Simulation summary

triclinic Rb2HgZn2Cl6 (space group P-1)
functional: r2SCAN+rVV10
theoretical least direct gap: 4.42 eV
theoretical band gap with spin-orbit coupling: 4.34 eV

Li2CoSi2O6 (space group Fdd2)
functional: hybrid DFT (HSE06)
theoretical least direct gap: 5.13 eV

monoclinic AlCl5 (space group Cm)
functional: hybrid DFT (HSE06)
theoretical least direct gap: 3.32 eV
theoretical band gap with spin-orbit coupling: 3.28 eV

monoclinic C19H15ClN4O (space group Cc)
functional: hybrid DFT (HSE06)
theoretical least direct gap: 3.58 eV
theoretical band gap with spin-orbit coupling: 3.58 eV

Y3MnO6 (space group Cmc21)
functional: hybrid DFT (HSE06)
theoretical least direct gap: 2.95 eV

tetragonal CsBrF (space group I4/mmm)
functional: r2SCAN+rVV10
theoretical least direct gap: 2.94 eV

apatite-type Pb5V3O12F
functional: hybrid DFT (HSE06)
theoretical least direct gap: 4.25 eV
theoretical band gap with spin-orbit coupling: 3.88 eV
theoretical least direct gap with spin-orbit coupling: 4.09 eV

rhombohedral NaTlCl3 (space group R3)
functional: r2SCAN+rVV10
theoretical least direct gap: 2.22 eV
theoretical band gap with spin-orbit coupling: 2.14 eV